According to PBEsol, Cs3RbTe2 (space group P-4m2) (-1.5% biaxial strain in the (001) plane) has a strain-induced change in total energy of 1.528 meV atom⁻¹ and a mean in-plane stress (negative in compression) of -0.298 GPa.
At the PET-MAD-S 1.6 (machine-learned potential) level, kotulskite (PdTe) ((10-10) biaxial strain, ε = +2.4%) shows a strain-induced change in total energy of 4.236 meV atom⁻¹ and a mean in-plane stress (negative in compression) of 1.341 GPa.
At the AM05 level, LaCu2InO4 (space group P-3m1) (-3% biaxial strain in the (0001) plane) shows a strain-induced change in total energy of 14.54 meV atom⁻¹ and a mean in-plane stress (negative in compression) of -4.775 GPa.
At the PET-OMAD-S (machine-learned potential) level, Ta2O5 (space group Pmmn) (+1.6% biaxial strain in the (100) plane) (remark: doubtful) shows a strain-induced change in total energy of 8.035 meV atom⁻¹ and a mean in-plane stress (negative in compression) of 5.440 GPa.
According to PBEsol, chalcopyrite AlAgSe2 (+2% [100] uniaxial strain, lateral dimensions fixed) has a strain-induced change in total energy of 2.367 meV atom⁻¹ and a uniaxial stress (tension positive) of 1.561 GPa.
At the r²SCAN level, Föppl-structure LiO ((0001) biaxial strain, ε = +1.6%) shows a strain-induced change in total energy of 1.654 meV atom⁻¹ and a mean in-plane stress (negative in compression) of 3.413 GPa.
According to LDA, Al3GaP3Sb (space group No. 8) (under uniaxial strain of -2% in the [010] direction) has a strain-induced change in total energy of 3.386 meV atom⁻¹ and a uniaxial stress (tension positive) of -2.509 GPa.
According to GFN1-xTB (tight binding), 4H-SiC (space group No. 186) ((0001) biaxial strain, ε = -2.4%) has a strain-induced change in total energy of 20.84 meV atom⁻¹ and a mean in-plane stress (negative in compression) of -12.76 GPa.
At the BEEF-vdW level, ordered Sn0.1Ge0.3Si0.6 (space group No. 44) ((100) biaxial strain, ε = +3%) shows a strain-induced change in total energy of 20.22 meV atom⁻¹ and a mean in-plane stress (negative in compression) of 4.588 GPa.
At the PET-OMat-S (machine-learned potential) level, chalcopyrite GaCuSe2 ((100) biaxial strain, ε = +0.5%) shows a strain-induced change in total energy of 0.247 meV atom⁻¹ and a mean in-plane stress (negative in compression) of 0.357 GPa.
At the r2SCAN+D3(BJ) level, SnAuLa (space group No. 186) ((0001) biaxial strain, ε = -1%) shows a strain-induced change in total energy of 2.307 meV atom⁻¹ and a mean in-plane stress (negative in compression) of -1.499 GPa.
According to r²SCAN, SnMg4Se2Te3 (space group No. 160) ((0001) biaxial strain, ε = +1%) has a strain-induced change in total energy of 1.575 meV atom⁻¹ and a mean in-plane stress (negative in compression) of 0.988 GPa.
At the r²SCAN level, Ga3P2As (space group No. 119) (-3% biaxial strain in (001), no Poisson relaxation) shows a strain-induced change in total energy of 25.09 meV atom⁻¹ and a mean in-plane stress (negative in compression) of -6.605 GPa.
At the PET-OMat-S+D3(BJ) (machine-learned potential) level, AlSb (space group No. 216) (+2% biaxial strain in (111), no Poisson relaxation) shows a strain-induced change in total energy of 9.270 meV atom⁻¹ and a mean in-plane stress (negative in compression) of 2.435 GPa.
At the PET-OMAD-S (machine-learned potential) level, In4BiSb2Se (space group I-42m) (+2% biaxial strain in the (100) plane) shows a strain-induced change in total energy of 4.016 meV atom⁻¹ and a mean in-plane stress (negative in compression) of 0.873 GPa.
At the r2SCAN+SOC level, Sn2In7 (space group No. 162) (+1.6% biaxial strain in (11-20), no Poisson relaxation) shows a strain-induced change in total energy of 3.805 meV atom⁻¹ and a mean in-plane stress (negative in compression) of 1.449 GPa.